DFT results

AlGa3S2Se4 [P1] was studied in r2SCAN, where its transverse speed of sound in a polycrystal equals 2.329 km/s and its elastic Debye temperature equals 265.1 K.
Within r2SCAN, Ni2Pd2Cu [Cmcm] is found to have a transverse speed of sound in a polycrystal of 2.059 km/s and an elastic Debye temperature of 297.8 K.
Within PET-OMat-S (machine-learned potential), Cd2HgZn2S5 [Cm] is found to have a transverse speed of sound in a polycrystal of 2.110 km/s and an elastic Debye temperature of 245.1 K.
Within WC, NaMg2AlSe2S2 [Fmm2] is found to have a transverse speed of sound in a polycrystal of 2.047 km/s and an elastic Debye temperature of 236.2 K.
Within SevenNet-0 (machine-learned potential), MnCrIr6 [P-6m2] is found to have a transverse speed of sound in a polycrystal of 1.961 km/s and an elastic Debye temperature of 274.8 K.
InAl3AsP3 [Pmm2] was studied in r2SCAN, where its transverse speed of sound in a polycrystal equals 3.662 km/s and its elastic Debye temperature equals 431.1 K.
Within r2SCAN, Pd2PtB2 [C2] is found to have a transverse speed of sound in a polycrystal of 2.372 km/s and an elastic Debye temperature of 345.6 K.
Ti6VCrMn8 [I4/mmm] was studied in r2SCAN, where its transverse speed of sound in a polycrystal equals 3.562 km/s and its elastic Debye temperature equals 511.4 K.
Within PET-OMat-S (machine-learned potential), TaNb3Co2Si4 [C2] is found to have a transverse speed of sound in a polycrystal of 4.013 km/s and an elastic Debye temperature of 546.3 K.
La2TaNbO8 [Cm] was studied in MACE-MPA-0+D3(BJ) (machine-learned potential), where its transverse speed of sound in a polycrystal equals 2.843 km/s and its elastic Debye temperature equals 395.0 K.
Within SevenNet-0 (machine-learned potential), Li12As2BiP [Imm2] is found to have a transverse speed of sound in a polycrystal of 2.614 km/s and an elastic Debye temperature of 335.4 K.
Within PET-OMat-S (machine-learned potential), Ca6Sb5P [P31m] is found to have a transverse speed of sound in a polycrystal of 2.148 km/s and an elastic Debye temperature of 225.7 K.
Within PBEsol, Sc5SiSeS3 [Cm] is found to have a transverse speed of sound in a polycrystal of 3.894 km/s and an elastic Debye temperature of 489.7 K.
SrPbHf2O6 [Cm] was studied in SevenNet-l3i5 (machine-learned potential), where its transverse speed of sound in a polycrystal equals 2.454 km/s and its elastic Debye temperature equals 326.9 K.
ZrTi7Au2Ag2 [I4mm] was studied in PET-OMat-S (machine-learned potential), where its transverse speed of sound in a polycrystal equals 2.365 km/s and its elastic Debye temperature equals 302.0 K.
Pb2Sb2O4ICl [Amm2] was studied in MACE-MPA-0 (machine-learned potential), where its transverse speed of sound in a polycrystal equals 1.166 km/s and its elastic Debye temperature equals 141.0 K.
Cu3AgZn2Sn2S8 [P1] was studied in PBEsol, where its transverse speed of sound in a polycrystal equals 2.293 km/s and its elastic Debye temperature equals 281.9 K.
Within SevenNet-0 (machine-learned potential), Fe12SiGe3 [Pm-3m] is found to have a transverse speed of sound in a polycrystal of 2.129 km/s and an elastic Debye temperature of 316.2 K.
Cs4CrSe3S [Cm] was studied in PET-OMat-S (machine-learned potential), where its transverse speed of sound in a polycrystal equals 1.189 km/s and its elastic Debye temperature equals 114.5 K.
CdZn4SeS3Te [C2] was studied in Stillinger-Weber (force field), where its transverse speed of sound in a polycrystal equals 2.541 km/s and its elastic Debye temperature equals 297.3 K.
Within PBEsol, Na2LaSbTe3S [Pm] is found to have a transverse speed of sound in a polycrystal of 1.743 km/s and an elastic Debye temperature of 185.5 K.
Mg4Pt2Ag5Pd [Cm] was studied in MACE-MPA-0 (machine-learned potential), where its transverse speed of sound in a polycrystal equals 1.897 km/s and its elastic Debye temperature equals 245.1 K.
Within PET-MAD-S 1.6 (machine-learned potential), MoW3Sb6 [Cm] is found to have a transverse speed of sound in a polycrystal of 2.334 km/s and an elastic Debye temperature of 278.1 K.
Within r2SCAN, Fe5Al4Si [P4/mmm] (remark: doubtful: it relaxed to a cell whose proportions differ from the given one's by over 8%) is found to have a transverse speed of sound in a polycrystal of 4.097 km/s and an elastic Debye temperature of 586.5 K.